Calculated properties

Compound & Space group & Case & Functional & Remark & Result \\
\hline
an extra Au atom in amorphous Al2O3 & - & Fermi level at mid-gap & PBEsol on r²SCAN geometries & not checked against measurements; a learned potential made the glass & stable charge state q 1 e \\
interstitial Co in amorphous Y₂O₃ & - & EF halfway between the valence and conduction band edges & r2SCAN meta-GGA & not checked against measurements; a learned potential made the glass & stable charge state q 1 e \\
interstitial Mg in amorphous Y₂O₃ & - & EF halfway between the valence and conduction band edges & r2SCAN meta-GGA & not checked against measurements; a learned potential made the glass & stable charge state q 2 e \\
an extra Ti atom in hydrogenated amorphous silicon nitride (SiN:H) with 20% H & - & Fermi level at mid-gap & HSE06 on r²SCAN geometries & not checked against measurements; the glass is a bond-switching model; no lower charge was tried & stable charge state q 1 e \\
interstitial Ni in amorphous MgAl₂O₄ & - & EF halfway between the valence and conduction band edges & DD-PBE0 on r²SCAN geometries & not checked against measurements; a learned potential made the glass & stable charge state q 2 e \\
extra Rb atom in porous organosilicate glass (SiCOH) with two methyl groups to three Si & - & EF halfway between the valence and conduction band edges & PBEsol on r²SCAN geometries & not checked against measurements; the glass is a bond-switching model & stable charge state q 1 e \\
SiC & P6₃mc, hexagonal & carbon vacancy in the carbon core of the 90° basal Shockley partial dislocation, 4H polytype, Burgers vector 1/3⟨1-100⟩, line along ⟨11-20⟩, glide plane (0001), core structure: glide set, with the single-period reconstruction, one defect per 12.3 Å of line & HSE06 on r²SCAN geometries & not checked against measurements & thermodynamically stable defect charge state at the core, midgap Fermi level 0.00 e; stable q (bulk site, EF − EV = Eg/2) 2 e; charge transition level ε(+2/0) at the dislocation core, relative to the bulk VBM 0.65 eV; charge transition level ε(+2/+1) in the bulk, relative to the VBM 1.67 eV; charge transition level ε(+1/0) in the bulk, relative to the VBM 1.73 eV; charge transition level ε(0/-1) in the bulk, relative to the VBM 2.73 eV \\
Si & Fd3̄m, cubic & sulfur interstitial at the 90° Shockley partial, Burgers vector 1/6⟨112⟩, line along ⟨110⟩, glide plane (111), core structure: glide set, with the single-period reconstruction, one defect per 15.4 Å of line & HSE06 on r²SCAN geometries & not checked against measurements & thermodynamically stable defect charge state at the core, midgap Fermi level 0.00 e; stable q (bulk site, EF − EV = Eg/2) 0.00 e \\
interstitial Li in amorphous TeO₂ & - & EF halfway between the valence and conduction band edges & DD-PBE0 on r²SCAN geometries & not checked against measurements; a learned potential made the glass & stable charge state q 1 e \\